Compound  Symmetry  Case  Functional  Remark  Result
nickel disilicide  Fm-3m, #225  vanadium-for-Si substitution, Δμi ≤ 0 and vacancy E_f ≥ 0 as the only bounds on the rich limits, no limits from other compounds  r2SCAN  not checked against measurements  dissolution energy of V from bulk V (Ni-rich) -0.21 eV; dissolution energy of V from bulk V (Si-rich) -0.04 eV
elemental tantalum  P42/mnm, #136  Fe_i center  RPBE on r2SCAN geometries  not checked against measurements  dissolution energy of Fe, referenced to bulk Fe 1.43 eV
OsAl  Pm-3m, #221  Sb_Os center, Δμi ≤ 0 and vacancy E_f ≥ 0 as the only bounds on the rich limits, no limits from other compounds  r2SCAN  not checked against measurements  dissolution energy of Sb from bulk Sb (Os-rich) 1.75 eV; dissolution energy of Sb from bulk Sb (Al-rich) 0.86 eV
dinickel silicide  Pnma, #62  argon trapped by the silicon vacancy, Ar surrounded by 10 Ni and 2 Si, including the cost of creating the vacancy, relative to gas-phase Ar and pure elemental Si  r2SCAN+rVV10 on rescaled r2SCAN geometries  not checked against measurements  solution energy without ZPE correction 8.24 eV; dissolution energy with r2SCAN zero-point correction 8.28 eV
ZrB2  P6/mmm  Zn on B's site  RPBE on r2SCAN geometries  not checked against measurements; may not be converged with the cell's size  solution energy of Zn relative to bulk Zn and bulk B 2.97 eV
manganese interstitial in amorphous Si2N2O  -  q = 0, ensemble mean over amorphous models, lowest-energy site in each  r2SCAN  not checked against measurements; a learned potential made the glass; the guest binds to a flaw of the glass in some cells; the glass settled further in some cells  heat of solution relative to bulk Mn 0.52 eV; incorporation energy relative to an isolated Mn atom -2.70 eV
ruthenium monoaluminide  Pm-3m, #221  Nb_Ru center  PBEsol on r2SCAN geometries  not checked against measurements  solution energy of Nb relative to bulk Nb and bulk Ru 0.73 eV
NbN  P-6m2  Fe on N's site  r2SCAN  not checked against measurements  Fe impurity formation energy, referenced to bulk Fe and N2 8.96 eV
Ta4N3  I4/mmm, #139  Mg_i center, defect rock salt, vacancies ordered  optB86b-vdW on r2SCAN geometries  not checked against measurements  dissolution energy of Mg, referenced to bulk Mg 7.63 eV
niobium(IV) carbide  Fm-3m, #225  Au_Nb center  optB86b-vdW on r2SCAN geometries  not checked against measurements  solution energy of Au relative to bulk Au and bulk Nb 6.73 eV
rhodium aluminide  Pm-3m, #221  Ir_Rh center, Δμi ≤ 0 and vacancy E_f ≥ 0 as the only bounds on the rich limits, no limits from other compounds  optB86b-vdW on r2SCAN geometries  not checked against measurements  dissolution energy of Ir from bulk Ir (Rh-rich) 0.15 eV; dissolution energy of Ir from bulk Ir (Al-rich) -1.58 eV
Nb4N3  I4/mmm, #139  hydrogen trapped by the niobium vacancy, energetically favoured Nb site, H bonded to 5 Nb, with vacancy creation, H2 gas as H source, pure Nb as reservoir for the removed atom  PBEsol on rescaled r2SCAN geometries  not checked against measurements  solution energy without ZPE correction 1.20 eV; dissolution energy with r2SCAN zero-point correction 1.21 eV